Simulation summary

## Hf2S3Se3Zr (P3m1), at 2 GPa
optB86b-vdW results
remark: doubtful: the gap is so narrow that the bands may be crossed or inverted
calculated smallest valence-to-conduction band gap at the same k-point: 0.917 eV

## ScZnGaSi (Pmmm)
SCAN results
density of states within about 0.2 eV of the Fermi energy: 0.370 states/eV per atom
average band velocity magnitude at E_F: 6.949 10⁵ m/s

## AlAs2GaO8 (I-4m2)
PBEsol+D3 results
volume: 10.3 Å3/atom

## Mg3BeP2O (P4/mmm)
HSE06 results
volume: 17.1 Å3/atom

## Sc2NbPt6Ni3 intermetallic (C2/m)
MS-B86bl results
E_form: -0.83 eV per atom

## Mg6SSe2Te3 (Pm)
r2SCAN+rVV10 results
volume: 28.8 Å3/atom

## manganese palladium platinum oxide MnPd2PtO6 (Cmmm), +1.5% biaxial strain in the (001) plane, other dimensions held
MACE-MPA-0 (machine-learned potential) results
remark: without LO-TO splitting
maximum zone-center phonon frequency (no LO-TO splitting): 595 cm-1

## PbSi3Ge4 (R3m), -1.5% biaxial strain in the (0001) plane
HSE06 results
volume: 23.1 Å3/atom